At the scalar-relativistic r²SCAN level, an isolated pair of neutral Mo and W atoms (lowest electronic state found, the interaction energy over the bare nuclei's repulsion) (remark: not checked against measurements; lacks spin-orbit coupling, which matters here) shows a screening function (1.8 Å apart) of -8.23e-05 and a screening function (2 Å apart) of -0.000142.

At the HSE06 level, F on O's site in amorphous In-Ga oxide (In:Ga = 1:2) (at an O site originally bonded to Ga at 1.87 Å, Ga at 1.88 Å, Ga at 2.04 Å, Fermi level at the conduction band minimum, against ½F2 and ½O2) (remark: a learned potential made the glass; not checked against measurements; one site in one model) shows a formation energy (charge +1) of -0.17 eV and a formation energy (charge -1) of 1.13 eV.

At the RPBE//rev-vdW-DF2 level, Si(CH<sub>3</sub>)<sub>3</sub>(OC(CH<sub>3</sub>)(CHC(CH<sub>3</sub>)(O)))* dissociation to CH<sub>3</sub>* + Si(CH<sub>3</sub>)<sub>2</sub>(OC(CH<sub>3</sub>)(CHC(CH<sub>3</sub>)(O)))* on the (111) facet of iridium shows an energy of the transition state relative to the gas-phase reactant of 2.02 eV.

According to r²SCAN+rVV10, tetragonal (P42/nmc) HfO2 with Gd on 12.5% of the cation sites and compensating vacancies on 3.12% of the O sites (stress-free, one quasi-random Hf28Gd4O62 cell) (remark: this method missed its lab check; the tetragonal cell is distorted, and is tetragonal only on average; the cell is held, and may deform if free) has a mean static permittivity (at fixed strain) of 35.9, a lowest principal static permittivity (at fixed strain) of 27.8, a middle principal static permittivity (at fixed strain) of 30.2 and a highest principal static permittivity (at fixed strain) of 49.7.

According to HSE06, v<sub>Zr</sub> in monoclinic ordered Hf<sub>0.5</sub>Zr<sub>0.5</sub>O<sub>2</sub> (space group Pc, monoclinic) (chemically ordered alloy, most stable configuration at every charge state) (remark: not checked against measurements) has a transition level above valence band (-2/-4) of 1.98 eV.

According to r2SCAN, a Ga atom (bonded to 4 O and 1 H; to 4 O without the defect; 2.00 Å from the defect) at interstitial H (charge -1; as H on metal; nearest metals Ga at 1.6 Å, Ga at 2.0 Å, Ga at 2.8 Å, Zn at 3.3 Å and In at 3.4 Å) in underdense amorphous InGaZnO<sub>4</sub> of density 4.75 g/cm³ (remark: such values missed their lab check; a learned potential made the glass; usually not the lowest form at this charge) has a quadrupole coupling C_Q of ⁷¹Ga of -16.5 MHz and a field-gradient asymmetry η of 0.31.

According to r²SCAN+rVV10, the reaction Si-O + NH3 → Si-NH2 + H-O of one molecule with one Si-O bond in amorphous-phase Si<sub>2</sub>N<sub>2</sub>O (transition state of attack on Si bonded to 1 O and 3 N at one representative 1.64 Å bond, displacing O bonded to 2 Si at 114° to that bond) (remark: a learned potential made the glass; the attacked bond doesn't fully break) has an imaginary wavenumber with the rest of the glass held still of 238 cm-1, a distance from the attacked Si to the leaving O of 2.09 Å, a distance from the attacked Si to the molecule's N of 1.80 Å, a distance from the molecule's N to the transferred H of 1.68 Å and a distance from the leaving O to the transferred H of 1.02 Å.

According to r²SCAN + T-matrix and Boltzmann transport, B on Al's site in wurtzite AlN (space group P63mc) (neutral, 1e20 defects/cm³) (remark: this method missed its lab check) has a lattice thermal conductivity at 300 K (perpendicular to c) of 268 W/(m K) and a lattice thermal conductivity at 300 K (along c) of 246 W/(m K).

According to HSE06, W_Ga-H complex near the a-SiO<sub>2</sub>/a-InGaZnO<sub>4</sub> interface (a-InGaZnO<sub>4</sub> side of interface 1, d = 2.7 Å) (remark: one site in one model; one charge is only metastable; this method missed its lab check) has a transition level above valence band of amorphous InGaZnO4 (+1/0) of 3.67 eV.

At the rev-vdW-DF2//r²SCAN+rVV10 level, the removal of one surface atom as SiI2(g) on Si(111) with one H on every top Si atom after H→I exchange of 7.8 per nm² (A = 1.15 nm² per surface cell) (remark: not checked against measurements; an upper bound) shows a removal energy (at the easiest site found, with any ligands taken from the surface) of 4.27 eV.

According to r²SCAN+rVV10//rev-vdW-DF2, the reaction CH3Cl* → CH3* + Cl* on Si/Ti-terminated C54-TiSi2(131) (axes a < b < c) (remark: not checked against measurements) has a reaction energy (each species adsorbed separately) of -1.91 eV.

According to ωB97M-V//ωB97X-D3(BJ), Rh(CO)<sub>3</sub>⁺ formation from gas-phase RhH(CO)<sub>3</sub> (e⁻ + RhH(CO)<sub>3</sub> → Rh(CO)<sub>3</sub>⁺ + H + 2e⁻) (remark: not checked against measurements) has a thermochemical threshold energy at 0 K of 10.33 eV.

According to RPBE on r²SCAN geometries, Sn<sub>Si</sub> in hexagonal Ti<sub>5</sub>Si<sub>3</sub> (space group P6<sub>3</sub>/mcm, hexagonal) (Δμ<sub>i</sub> ≤ 0 and vacancy E<sub>f</sub> ≥ 0 as the only bounds on the rich limits, no limits from other compounds) (remark: not checked against measurements) has a solution energy (Ti-rich, Sn from bulk Sn) of -0.50 eV and a solution energy (Si-rich, Sn from bulk Sn) of 1.50 eV.

According to HSE06, near-interface oxygen vacancy in a-HfO<sub>2</sub>/a-Al<sub>2</sub>O<sub>3</sub> (3-coordinated site (all Al) in amorphous Al<sub>2</sub>O<sub>3</sub>, 4.2 Å away from interface 2) (remark: one site in one model; a metastable level; this method missed its lab check; includes rebonding) has a vertical level above valence band of amorphous HfO2 (charge +1 to 0) of 5.49 eV, a relaxation energy after the vertical transition (charge +1 to 0) of 2.44 eV, a vertical level above valence band of amorphous HfO2 (charge 0 to +1) of 1.21 eV, a relaxation energy after the vertical transition (charge 0 to +1) of 1.84 eV and a mass-weighted displacement ΔQ between the charge states (+1/0) of 9.4 amu^½ Å.

At the r2SCAN level, an O atom (bonded to 1 In, 1 Ga and 2 Zn at 1.93 to 2.26 Å) in a-InGaZnO (In:Ga:Zn = 1:3:2) (melt-quench model no. 2, without defects) (remark: such values missed their lab check; a learned potential made the glass) shows a quadrupole coupling C_Q of ¹⁷O of -3.36 MHz and a field-gradient asymmetry η of 0.74.

At the B3LYP-D4/C-PCM with no outer waters level, aqueous [Ni(C3H3O4)(H2O)4]⁺ (octahedral, triplet, ligand bound by 2 carboxyl O, protonated at carboxyl O; ligand, in any protonation state: malonate) shows a O-H bond length of the most positive H of 0.978 Å, a zero-point energy of 433.8 kJ/mol and a coordination number of Ni of 6.

At the LAK on r²SCAN geometries level, an O atom (bonded to 3 In and 1 Ga; 3.35 Å from the defect) at interstitial H (charge +1; as a hydroxyl; nearest metals In at 2.5 Å, In at 2.8 Å, In at 2.9 Å, In at 3.1 Å and In at 3.1 Å) in a-InGaZnO (In:Ga:Zn = 3:1:1) (remark: such values missed their lab check; a learned potential made the glass) shows a quadrupole coupling C_Q of ¹⁷O of 2.88 MHz.

According to harmonic transition-state theory on rev-vdW-DF2, Al(acac)I2* → Al(acac)I* + I* on the Al/Rh-terminated RhAl(110) surface (acac: acetylacetonate) (remark: this method missed its lab check on barriers; a pose with a barely broken bond is lower; the barrier may be too low, as DFT didn't follow the whole path) has a log10 of the backward rate constant in s⁻¹ (300 °C, per site at unit coverages) of 10.8.

According to rev-vdW-DF2, SiHN(C(CH3)(NCH3))(CH3) adsorbed on Si-terminated MnP-type RhSi(011) (axes b < a < c) has a shortest bond from adsorbate N to surface Si of 1.86 Å, a shortest bond from adsorbate Si to surface Rh of 2.29 Å, a longest C-N bond length within the adsorbate of 1.47 Å, a C-C bond length within the adsorbate of 1.50 Å, a N-Si bond length within the adsorbate of 1.84 Å and a Si-H bond length within the adsorbate of 1.50 Å.

At the ωB97M-V/SMD//B3LYP-D4 level, the aqueous cleavage of the Si-H bond of Si(GeH3)2(SiH3)-H (a cluster model of SiGe) by HF (3 further explicit waters, etchant at 1 mol/L, associative path) (remark: this method missed its lab check) shows a Gibbs energy barrier at 25 °C (largest rise from the reactants or any minimum reached first) of 89.5 kJ/mol, a log10 of the Eyring rate per bond in s⁻¹ (25 °C, 1 mol/L of etchant) of -2.9 and a log10 of the second-order Eyring rate constant per bond in L mol⁻¹ s⁻¹ (25 °C, dilute limit) of -2.9.

According to PBEsol, cubic Al (space group Fm-3m, cubic) ([11-2] shear on (111) at fixed hydrostatic p = 4 GPa, other σ<sub>ij</sub> relaxed, σ and ε taken with respect to the unsheared state at p) (remark: not checked against measurements; in r2SCAN an instability sets in before the peak) has an ideal shear strength (first peak of the true stress) of 4.02 GPa and an engineering shear strain at the peak stress of 19.2 %.

At the PBE0-D3(BJ) level, the gas-phase reaction AlH(CH3)2 → Al(CH3) + CH4 shows a magnitude of the transition state's imaginary frequency of 1319 cm-1, a Al-C distance in the transition state (breaking bond) of 2.235 Å, a Al-H distance in the transition state (breaking bond) of 1.582 Å and a C-H distance in the transition state (forming bond) of 1.707 Å.

According to rev-vdW-DF2, the elementary step Ta(NH<sub>3</sub>)I<sub>4</sub>* → Ta(NH<sub>2</sub>)(HI)I<sub>3</sub>* on the N termination of ε-TaN(10-11) (remark: this method puts whole depositions too far uphill) has a reaction energy (each species adsorbed separately) of 1.19 eV.

At the rev-vdW-DF2//r²SCAN+rVV10 level, pyridine adsorbed on dried amorphous SiO2, with strained, exposed Si and 1.4 free OH per nm² (coverage 0.69 per nm², intact) (remark: the same calculation in r2SCAN+rVV10 missed its lab check; one small patch, and a learned potential made the glass; the surface is metastable, as it has a lower form) shows an adsorption energy (negative if bound) of -1.75 eV.